{"formula": "Sr3Cu4Zn2", "sg": "C2/m", "xc": "r²SCAN", "intraband plasma frequency [eV]": 3.93, "root mean square (RMS) electron velocity on the Fermi surface [×10⁵ m/s]": 4.86, "interconnect figure of merit ρλ [×10⁻¹⁶ Ω m²]": 17.0, "min. plasma freq. [eV]": 2.50, "maximum plasma frequency [eV]": 4.70, "resistivity scaling figure of merit ρλ for the best axis [×10⁻¹⁶ Ω m²]": 12.8}
{"formula": "CaIrGaSn", "sg": "C2/m", "xc": "r²SCAN", "intraband plasma frequency [eV]": 4.43, "root mean square (RMS) electron velocity on the Fermi surface [×10⁵ m/s]": 6.20, "interconnect figure of merit ρλ [×10⁻¹⁶ Ω m²]": 16.2, "min. plasma freq. [eV]": 3.22, "maximum plasma frequency [eV]": 5.26, "resistivity scaling figure of merit ρλ for the best axis [×10⁻¹⁶ Ω m²]": 11.7}
{"formula": "DyAgSi", "sg": "P-62m", "xc": "r²SCAN", "intraband plasma frequency [eV]": 1.42, "root mean square (RMS) electron velocity on the Fermi surface [×10⁵ m/s]": 3.45, "interconnect figure of merit ρλ [×10⁻¹⁶ Ω m²]": 91.6, "min. plasma freq. [eV]": 1.12, "maximum plasma frequency [eV]": 1.88, "resistivity scaling figure of merit ρλ for the best axis [×10⁻¹⁶ Ω m²]": 60.8}
{"formula": "Ag14ZnSn", "sg": "Amm2", "xc": "r²SCAN", "intraband plasma frequency [eV]": 6.40, "root mean square (RMS) electron velocity on the Fermi surface [×10⁵ m/s]": 9.87, "interconnect figure of merit ρλ [×10⁻¹⁶ Ω m²]": 13.0, "min. plasma freq. [eV]": 5.92, "maximum plasma frequency [eV]": 6.68, "resistivity scaling figure of merit ρλ for the best axis [×10⁻¹⁶ Ω m²]": 11.5}
{"formula": "Tl2Ta2O7", "sg": "Fd-3m", "xc": "r²SCAN", "intraband plasma frequency [eV]": 0.28, "root mean square (RMS) electron velocity on the Fermi surface [×10⁵ m/s]": 1.26, "interconnect figure of merit ρλ [×10⁻¹⁶ Ω m²]": 888}
{"formula": "Y3Ir2Ge3", "sg": "Cmcm", "xc": "r²SCAN", "intraband plasma frequency [eV]": 3.00, "root mean square (RMS) electron velocity on the Fermi surface [×10⁵ m/s]": 4.37, "interconnect figure of merit ρλ [×10⁻¹⁶ Ω m²]": 25.7, "min. plasma freq. [eV]": 2.35, "maximum plasma frequency [eV]": 3.97, "resistivity scaling figure of merit ρλ for the best axis [×10⁻¹⁶ Ω m²]": 16.8}
{"formula": "Ti3N", "sg": "R-3c", "xc": "r²SCAN", "intraband plasma frequency [eV]": 2.75, "root mean square (RMS) electron velocity on the Fermi surface [×10⁵ m/s]": 2.30, "interconnect figure of merit ρλ [×10⁻¹⁶ Ω m²]": 15.5, "min. plasma freq. [eV]": 2.40, "maximum plasma frequency [eV]": 3.35, "resistivity scaling figure of merit ρλ for the best axis [×10⁻¹⁶ Ω m²]": 11.0}
{"formula": "FePdAl2", "sg": "P4/mmm", "xc": "r²SCAN", "intraband plasma frequency [eV]": 4.06, "root mean square (RMS) electron velocity on the Fermi surface [×10⁵ m/s]": 5.80, "interconnect figure of merit ρλ [×10⁻¹⁶ Ω m²]": 18.1, "min. plasma freq. [eV]": 2.41, "maximum plasma frequency [eV]": 4.67, "resistivity scaling figure of merit ρλ for the best axis [×10⁻¹⁶ Ω m²]": 13.7}